DFT results

| Crystal | System | Functional | Remark | ¹⁷O QCC (C_Q) [MHz] |
|---|---|---|---|---|
| amorphous InGaZnO4 | O atom (bonded to 1 In and 2 Ga; 2.76 Å from the defect) at interstitial H (charge +1; as a hydroxyl; nearest metals Ga at 2.4 Å, Ga at 2.5 Å, In at 2.5 Å, In at 2.6 Å and Zn at 3.3 Å) | HSE06 on r2SCAN geometries | such values missed their lab check; a learned potential made the glass | 4.19 |